formula  symmetry  case  theory  result
Mg2CdTe3  #44  -  r²SCAN+rVV10  ρ_calc 4.46 g/cm³; energy above the convex hull of competing phases 2 meV/atom; E_coh 2.92 eV atom⁻¹
Ag7Al3  #38  (001) surface plane  r²SCAN  surface energy 0.91 J/m²
scandium hexaboride (ScB6)  #221  -  time-dependent r²SCAN  main EELS peak energy (TDDFT) 21.5 eV
Cu2BeSiTe4  #82  -  r²SCAN  shear modulus 33 GPa; tensile modulus 83 GPa
ordered MgTe0.8Se0.2  #119  -  HSEsol  net spin moment 0.00 μ_B/atom
Ce5Nb2O12  #12  -  GGA-PBEsol  PBEsol energy gap between non-f states at the valency found in the Hubbard-I limit 0.0 eV
Sr6SnO8  #225  -  HSE  net spin moment 0.00 μ_B/atom
CrHf4N5  #166  -  r²SCAN  hyperbolic bandwidth 0.00 eV; C*_ab 30; CIELAB lightness 91; a* (redness/greenness) -5; colour coordinate b* 29.3; lowest of the three principal plasma energies 5.92 eV
Heusler Cu2TiIn  -  (331) surface plane  r²SCAN  surface energy 1.59 J/m²
Cd4ZnS5  R3m  -  r²SCAN+rVV10  ΔH_f -0.81 eV atom⁻¹
Na2HgSiSe4  #82  -  r²SCANh  calculated bandgap energy 2.58 eV
SrNi2(PO4)2  #2  -  r²SCAN+U  ΔH_f -2.42 eV atom⁻¹